First-principles data

Crystal; Space group; Case; Theory; Remark; Result
HfGeTe; P4/nmm, no. 129; -; PBEsol; doubtful; density of states within about 0.2 eV of the Fermi level 0.155 states/eV per atom
Zr4CN3; P-3m1, no. 164; -; r2SCAN; -; computed band gap 0.00 eV
Pb5S4Te; R-3m, no. 166; -2% biaxial strain in the (11-20) plane; PBEsol; without LO-TO splitting; highest zone-center phonon frequency 237 cm-1
FeCd2; Cmcm; -; rMS-RPBEl; -; computed band gap 0.00 eV
Na2InGaTe4; I-4, no. 82; -; PBEsol; -; static dielectric constant 9.9
CaHfN2; R-3m, no. 166; -; PBEsol; -; "elastic constant C33 365.4 GPa; elastic constant C44 124.4 GPa; Poisson's ratio (Hill average) 0.194; longitudinal speed of sound in a polycrystal 6.785 km/s; transverse speed of sound in a polycrystal 4.179 km/s; elastic Debye temperature 588.0 K"
Mg4SnSe2Te3; R3m; -; PET-OMAD-S (machine-learned potential); -; lowest optical phonon at the zone centre (negative if imaginary) 46.38 cm⁻¹
Pd5Tl; Cmmm, no. 65; -; r2SCAN; without LO-TO splitting; highest zone-center phonon frequency 191 cm-1